{"formula": "C-type Y2O3", "case": "Ge_Y–Va_O pair, charge -2, spin 1/2, on the Y site with 6 O at a mean 2.28 Å, about C1 symmetry, nucleus: Y with 5 O at 2.20 to 2.36 Å and 1 Ge at 2.94 Å, 2.94 Å from the atom with the most spin", "xc": "DD-PBE0 on HSE06 geometries", "remark": "the isotropic part lacks core polarization", "⁸⁹Y isotropic hyperfine coupling constant [MHz]": -46.7, "anisotropic ⁸⁹Y hyperfine parameter b (A∥ = a + 2b) [MHz]": -3.53}
{"formula": "MgZnO2 (Pmc2₁) with 6.25% Zr substitution for Mg (1.3×10²¹ cm⁻³)", "case": "ordered alloy supercell, periodic charge-neutral doping, pristine r2SCAN lattice constants, SOC not included", "xc": "HSE06 on r2SCAN geometries", "remark": "not checked against measurements", "second Zr d level from the bottom in the conduction band, centroid E − E_VBM [eV]": 7.05, "lower band edge of the next-to-lowest Zr d level inside the conduction band, above E_V [eV]": 6.85, "top of the second-lowest Zr d sub-band lying in the conduction band relative to the valence band maximum [eV]": 7.51, "filling of the second-lowest Zr d level in the conduction band [%]": 0.0, "on-site Zr contribution to the second-lowest Zr d state in the conduction band [%]": 45}
{"formula": "MgZn7Se8", "sg": "F-43m", "case": "F on Se's site, an ordered alloy, on the 16e site with 3 Zn + 1 Mg neighbours at a mean 2.47 Å", "xc": "r2SCAN with HSE06 band edges", "remark": "the host's gap may be too narrow; this method missed its lab check", "E(+1/-1) - E_VBM [eV]": 2.08, "E_CBM - E(+1/-1) [eV]": 0.42}
{"formula": "a Ge vacancy near the interface of HfO2/SiO2 on Si0.75Ge0.25(001) strained to Si", "case": "1.7 Å into the Si0.75Ge0.25 from interface 4, the lower (001) face of Si0.75Ge0.25 against SiO2, at a site bonded to 4 Si, Fermi level at the VBM of Si0.75Ge0.25, against Ge", "xc": "HSE06", "remark": "one site in one model; includes a wider rearrangement of the stack; the defect moves or rebonds away from this site; not checked against measurements", "E_form(q = 0) [eV]": 1.06, "E_form(q = -1) [eV]": 2.34}
{"formula": "gas-phase ligand exchange between GeH2Cl2 and SiH4 to form GeH3Cl and SiH3Cl", "xc": "ωB97X-D3(BJ)", "ΔS of reaction at 1 bar and 298 K [J/(mol K)]": 9.5, "ΔZPE of reaction [kJ mol⁻¹]": 2.4}
{"formula": "elementary step NH3* + O* ⟶ NH2* + OH* on O-precovered Ru(10-15) at 8.9 O per nm²", "case": "1.35 nm² surface supercell", "xc": "rev-vdW-DF2", "remark": "not checked against measurements; the layer rearranges into a higher form than its reference, and a lower one may exist; the search may have missed a lower arrangement of the layer", "reaction energy with each species adsorbed separately [eV]": 0.02}
{"formula": "amorphous oxide of In and Zn in the atomic ratio 1:2", "case": "Zn atom (bonded to 4 O at 1.92 to 2.16 Å), pristine structure from quench run 4", "xc": "LAK on r2SCAN geometries", "remark": "such values missed their lab check; a learned potential made the glass", "QCC C_Q for Zn-67 [MHz]": 26.4}
{"formula": "rutile TiO2", "case": "Ag_Ti, charge 0, spin 1/2, about D2h symmetry, nucleus: O with 3 Ti at 1.95 to 1.97 Å, 4.54 Å from the atom with the most spin, mean of 2 alike", "xc": "DD-PBE0 on HSE06 geometries", "remark": "this charge is never the stable one", "¹⁷O isotropic hyperfine coupling constant [MHz]": -5.18, "A_dip(¹⁷O) (A∥ = A_iso + 2A_dip) [MHz]": -1.74, "quadrupolar coupling constant χ of oxygen-17 [MHz]": 1.38, "Voronoi spin population of the atom [electrons]": 0.011}
{"formula": "amorphous oxide of In and Ga in the atomic ratio 1:5", "case": "O vacancy (charge +1; the missing O was bonded to 3 Ga; nearest metals Ga at 1.9 Å, Ga at 2.0 Å, Ga at 2.4 Å, Ga at 2.9 Å and In at 3.7 Å)", "xc": "LAK on r2SCAN geometries", "remark": "not checked against measurements; a learned potential made the glass; this form is never the stable one in HSE06", "rms EPR linewidth ΔB_rms (whole pattern, In, Ga and H hyperfine structure) [mT]": 58.0, "square root of the second central moment of the full EPR spectrum due to In, Ga and H hyperfine interactions without the nucleus contributing most [mT]": 25.7, "spin-density participation ratio normalised to a cell of about 180 atoms": 0.047}
{"formula": "a-HfO2 on a-In3GaZn2O8", "case": "In atom (bonded to 5 O at 2.00 to 2.28 Å; 3.6 Å from the defect's centre; 2.9 Å into the amorphous In3GaZn2O8 from the interface) at N on O's site with added H (charge +5; spin moment 1 μB; 1.8 Å into the amorphous In3GaZn2O8 from the interface) in a stack", "xc": "HSE06 ΔSCF", "remark": "atoms' shifts narrowly missed their lab check; one small model of the interface; the mean of any spin-split line; includes a wider rearrangement of the stack; atoms move off their sites", "In 3d XPS peak shift toward higher binding energy from the average position inside the amorphous In3GaZn2O8 before the defect is introduced [eV]": 0.71}
{"formula": "hydroxylated α-Al2O3(0001) surface with 15.3 bridging OH groups per nm²", "case": "band of the O-H stretch of hydrogen-bonded OH bonded to two Al and Ru (the higher in wavenumber of 2 such; one mode per cell) at the reacting site after the step O-H* + RuCp2 → O-Ru(C5H5)* + CpH, 1.4 nm² supercell", "xc": "rev-vdW-DF2", "remark": "the product may have lower forms", "⟨d⟩ of the stretching bonds [Å]": 0.980}
{"formula": "layered hexagonal (held flat) GaN with Zn on 37.5% of the cation sites and Mo on 12.5% of the cation sites", "case": "stress-free, one quasi-random Ga24Zn18Mo6N48 cell", "xc": "HSE06 on r2SCAN+rVV10 geometries", "remark": "not checked against measurements; a structure wasn't relaxed in its final electronic state; a structure has almost no gap, so the k-mesh may be too coarse; an electronic state is unsure", "ΔE relative to wurtzite [meV per formula unit]": 217.9}
{"formula": "Si(111), with one H on each top Si atom, after 7.8 exchanges per nm² of H for F", "case": "one impact of a neutral 25 eV Ar atom, incident along the normal, aimed at a point 0.1 Å from the highest Si atom, on a line that passes 0.10 Å from F 1.6 Å above the top and 0.10 Å from Si at the top, slab at 0 K, depths below the host's highest atom, negative above it", "xc": "r2SCAN molecular dynamics", "remark": "one trajectory, not a mean", "distance of the incident particle from the nearest target atom 91.9 fs into the simulation [Å]": 3.12, "distance of the incident particle from the nearest target atom 132.7 fs into the simulation [Å]": 2.83, "distance of the incident particle from the nearest target atom 174.7 fs into the simulation [Å]": 2.78, "distance of the incident particle from the nearest target atom 216.7 fs into the simulation [Å]": 3.00, "distance of the incident particle from the nearest target atom 258.7 fs into the simulation [Å]": 3.24, "distance of the incident particle from the nearest target atom 300.7 fs into the simulation [Å]": 3.63}
{"formula": "clean GaAs (110) facet", "case": "reaction SiH4(g) → SiH3* + H* (dissociative adsorption; SiH3 goes to the As atom and H to the Ga atom) at two top atoms that face each other across a trough (bare Ga and bare As), surface cell area 1.35 nm²", "xc": "r2SCAN+rVV10", "net Bader charge of the reacting Ga atom at the saddle point [e]": 0.82, "net Bader charge of the reacting As atom at the saddle point [e]": -0.92, "net Bader charge of the reacting Si atom at the saddle point [e]": 2.53, "net Bader charge of the reacting H atom at the saddle point [e]": -0.45}
{"formula": "a C dangling bond (backed by three Si) with added O near the interface of SiO2 on the polar faces of 4H-SiC", "case": "0.9 Å into the 4H-SiC from interface 2, the C face, (000-1), of 4H-SiC against SiO2", "xc": "TASK", "remark": "one site in one model; a lower structure may be missing; the passivant also bonds to other atoms; the same calculation in HSE06 missed its lab check", "Fermi level above the 4H-SiC VBM at which charge states 0 and -1 have equal formation energy [eV]": 1.72}
{"formula": "a-In–Ga–Zn–O with cation ratio In:Ga:Zn = 1:1:2", "case": "O atom (of a hydroxyl; neighbours Zn at 2.05 Å (which has 5 O), Zn at 2.06 Å (4 O), In at 2.37 Å (5 O); H at 0.966 Å; 0.97 Å from the defect) at interstitial H (charge +1; as a hydroxyl; nearest metals Zn at 2.5 Å, Zn at 2.6 Å, In at 2.8 Å, Zn at 2.8 Å and Zn at 2.9 Å)", "xc": "r2SCAN with half a core hole", "remark": "such values missed their lab check; a learned potential made the glass", "oxygen K-edge absorption threshold shift ΔE relative to the same atom in the absence of the defect [eV]": 2.48, "O K-edge absorption centroid shift relative to the same atom without the defect [eV]": 1.50}
{"formula": "a-In–Ga–Zn–O with cation ratio In:Ga:Zn = 2:3:1", "case": "Zn atom (neighbours O at 1.91, 1.97, 2.01 and 2.05 Å; nearest metal Ga at 2.85 Å; 1.71 Å from the defect) at an O vacancy (charge +2; the missing O was bonded to 1 In, 1 Ga and 1 Zn; nearest metals Zn at 1.7 Å, Ga at 1.9 Å, In at 2.3 Å, Ga at 3.5 Å and Ga at 3.8 Å)", "xc": "HSE06 ΔSCF on r2SCAN geometries", "remark": "not checked against measurements; a learned potential made the glass; without the cell's charged background, about 0.2 eV higher per unit of positive charge", "Zn 2p core-level shift (CLS) from the mean Zn binding energy in the pristine film [eV]": 0.63}
{"formula": "amorphous indium germanium oxide (In:Ge = 5:1 in atomic ratio) with interstitial hydrogen", "case": "155-atom model no. 2, E_F = E_CBM, chemical potential from ½H2", "xc": "HISS", "remark": "a learned potential made the glass; not checked against measurements; includes a lasting rearrangement of the glass", "formation energy at the energetically preferred site for a hydroxyl beside a pair of trapped electrons, net charge -1 [eV]": -0.25}
{"formula": "bond scission in CH3N(CH3)CH2CH* to give N(CH3)2* and CH2CH* on NiSi(010) with a mixed Ni–Si termination (axis convention b < a < c)", "xc": "rev-vdW-DF2", "remark": "not checked against measurements", "reaction energy with each species adsorbed separately [eV]": -0.42}
{"formula": "niobium nitride Nb4N3", "sg": "I4/mmm, #139", "case": "Cd_Nb, most favorable crystallographically distinct site", "xc": "RPBE on r2SCAN geometries", "remark": "not checked against measurements", "Cd impurity formation energy, referenced to bulk Cd and bulk Nb [eV]": 3.32}
{"formula": "hydroxylated m-HfO2(001) at a bridging OH coverage of 7.6 nm⁻²", "case": "surface O atom (bonded to 2 Hf, and to Si of the adsorbate; accepting an H bond from O; 0.2 Å below the adsorbate-free surface's top heavy atom) beside intact adsorbed SiF4, θ = 0.95 nm⁻²", "xc": "HSE06 ΔSCF on r2SCAN+rVV10 geometries", "remark": "its lab check passed, but had no case like this", "O 1s binding energy (referenced to the vacuum level of the adsorbate-free surface, calibrated to one measured line) [eV]": 536.49, "O 1s binding energy shift relative to the substrate peak [eV]": 1.18}
{"formula": "TiSi2(111) surface reaction TiF4* → TiF3* + F* (C54 structure, Si-terminated slab, 5.9 at./nm² of preadsorbed I)", "case": "1.36 nm² surface supercell", "xc": "harmonic transition-state theory on optB88-vdW//rev-vdW-DF2", "remark": "the same calculation in rev-vdW-DF2 missed its lab check on clean surfaces' barriers; the layer has a lower arrangement that the search missed; the surface itself rearranges; a lower path, on which other bonds change too, may exist; DFT didn't follow the whole path; may be too fast, as any rise to the separated fragments isn't counted", "log10 of the forward rate constant in s⁻¹ at 200 °C": -8.5, "log10 of the forward rate constant in s⁻¹ at 300 °C": -5.3, "log10 of the forward rate constant in s⁻¹ at 400 °C": -3.0, "log₁₀ of the reaction probability per gas-surface collision at 300 °C, without blocking by the layer": -17.0}
{"formula": "O interstitial near the amorphous SiO2/amorphous InGaZnO4 interface", "case": "1.8 Å into the amorphous InGaZnO4 from interface 1, bonded to 1 In + 1 Si + 1 Zn at charge +2, bonded to 1 In + 1 Si + 1 Zn at charge -2", "xc": "r2SCAN", "remark": "one site in one model; includes a wider rearrangement of the stack; the defect moves or rebonds away from this site; not converged with the cell's size; its depth differs with its charge; the same calculation in HSE06 missed its lab check", "(0/-2) charge transition level above the VBM of amorphous InGaZnO4 [eV]": 0.99}
{"formula": "α-GaN", "case": "Zn_Ga–H_i pair, minimum-energy configuration at every charge state", "xc": "HSE06", "remark": "not checked against measurements", "minimum principal component of the elastic dipole tensor for q = 0 (positive = expansive) [eV]": 7.3, "middle principal value of the elastic dipole tensor P_ij at q = 0 (positive = expands the crystal) [eV]": 7.3, "P_1 in the 0 charge state (elastic dipole principal values ordered P_1 ≥ P_2 ≥ P_3, positive for dilatation of the crystal) [eV]": 11.5}
{"formula": "tungsten nitride W2N", "sg": "I4_1/amd, #141", "case": "suspended (100)-oriented film, 0.21 nm in thickness,, 1 atom thick, at 300 K, current in the [001] direction", "xc": "RPBE on rescaled r2SCAN geometries", "remark": "not checked against measurements", "ballistic conductance per unit width for a Fermi level shift of -0.2 eV [G₀/nm]": 1.77, "ballistic conductance per unit width for a Fermi level shift of -0.1 eV [G₀/nm]": 2.12, "ballistic conductance per unit width for a Fermi level shift of +0.1 eV [G₀/nm]": 3.02, "ballistic conductance per unit width for a Fermi level shift of +0.2 eV [G₀/nm]": 2.29}
{"formula": "reaction Ni(CH2CHCH2)2(g) + 4 SiH2I2(g) → NiSi2(s) + 2 SiI4(g) + 2 CH3CHCH2(g) + 3 H2(g), per Ni(CH2CHCH2)2 consumed", "xc": "r2SCAN+rVV10//rev-vdW-DF2", "remark": "this method missed its lab check, putting depositions too far uphill", "reaction energy from total electronic energies [eV]": -3.06, "reaction Gibbs energy at 200 °C with all gaseous species at partial pressures of 1 bar [eV]": -3.84, "reaction Gibbs energy at 300 °C with all gaseous species at partial pressures of 1 bar [eV]": -4.02, "reaction Gibbs energy at 400 °C with all gaseous species at partial pressures of 1 bar [eV]": -4.20}
{"formula": "Mg-substituted ZnS in the rocksalt structure (Mg cation-site fraction 33.3%)", "case": "stress-free, Zn32Mg16S48 SQS supercell, one configuration", "xc": "r2SCAN+rVV10", "effective coordination number around Zn": 6.0, "average first-shell bond length of Zn [Å]": 2.532, "effective coordination number around Mg": 6.0, "average first-shell bond length of Mg [Å]": 2.573, "effective coordination number around S": 6.0, "average first-shell bond length of S [Å]": 2.545}
{"formula": "O diffusion along the coherent interface of Cu(111) with two sheets of h-BN", "case": "1:1 lattice match, 0° rotation, strains of 0.7% and 0.7% in BN", "xc": "RPBE+D4", "remark": "the same calculation in r2SCAN missed its lab check; an idealized interface", "activation energy for diffusion along [-101] (including any defect formation energy) [eV]": 0.65, "activation energy for diffusion along [1-21] (including any defect formation energy) [eV]": 0.65, "activation energy difference relative to bulk diffusion, along the easiest direction [eV]": 0.07, "activation energy in the easiest direction minus the bulk value, plus the segregation energy [eV]": -2.36}
{"formula": "polar orthorhombic (Pca21) HfO2 with Y on 6.25% of the cation sites and compensating vacancies on 1.56% of the O sites, with the dopants filling adjacent cation planes in turn, normal to the polar phase's b axis", "case": "stress-free, Hf30Y2O63 cell", "xc": "HSE06", "remark": "not checked against measurements", "calculated band-gap energy (counting any defect levels) [eV]": 5.09}
{"formula": "clean (110)-oriented copper surface", "case": "one impact of a neutral 25 eV Ar atom, normal incidence, impact parameter 1.25 Å to a topmost Cu and 1.01 Å to a second Cu 1.1 Å below the top, T = 0 K, at maximum force on the projectile", "xc": "r2SCAN molecular dynamics", "remark": "one trajectory, not a mean", "force F exerted on the projectile [eV/Å]": 32.0, "separation between the projectile and its nearest Cu neighbour [Å]": 1.55, "depth of the incident particle beneath the highest host atom (negative when above) [Å]": -0.09, "E_kin of the projectile [eV]": 4.53}
{"formula": "HfZrO4", "sg": "Pc", "case": "Rh on Hf's site, net spin 1 μB at charge -2 and 0 μB at charge -3, in a metastable form at charge -3", "xc": "HISS", "remark": "a lower electronic state was found; the host also self-traps holes; such values missed their lab check", "vertical emission energy for recombination of a valence band hole with the defect in charge state -3 [eV]": 4.08}
{"formula": "N vacancy with added F near the interface of Si3N4 on the polar faces of GaN", "case": "GaN(000-1)/a-Si3N4, N face, interface 2, distance 1.4 Å into a-Si3N4", "xc": "r2SCAN", "remark": "one site in one model; the same calculation in HSE06 missed its lab check", "(+2/0) charge transition level above the VBM of GaN [eV]": 1.26}